{"formula": "(CH3)2NNH2 on Ru(0001) with 2.9 preadsorbed CH2CHCH2 per nm²", "case": "supercell area of 1.02 nm²", "xc": "rev-vdW-DF2", "net Bader charge on the adsorbate [e]": 0.12, "work function change on adsorption [eV]": -0.76, "highest harmonic wavenumber of the adsorbate [cm-1]": 3265}